First-principles data

Crystal, Symmetry, Theory, Remark, Energy of mixing from NbSn2S4Se2 and NbSn2Te4Se2 in the C2/m structure [meV/atom]
NbSn2Te2S2Se2, Cm, rev-vdW-DF2, doubtful: it includes the strain energy of another functional's geometry, -7.484